Within PBEsol, Pd10SeS in P-1 is found to have a calculated band gap Eg of 0.00 eV.

Within HSE06, the (100) surface of Zr3B4 in Immm (8.0 Å film) (remark: doubtful: it includes the strain energy of another functional's geometry) is found to have a surface energy per unit area of 3.06 J m⁻².

Cl substituting for Se (site 3 of 3) in Mg2Zn4S3Se3 in Pm (1 in 6) was studied in r2SCAN, where its substitution energy equals 1.41 eV.

Pd8Ag in I4/mmm was studied in EAM (force field), where its single-crystal elastic constant C44 equals 66.66 GPa, its Poisson's ratio from the Hill-averaged bulk and shear moduli equals 0.384, its isotropic aggregate VP equals 4.539 km/s, its shear sound speed (polycrystalline) equals 1.968 km/s and its elastic Debye temperature θD equals 268.8 K.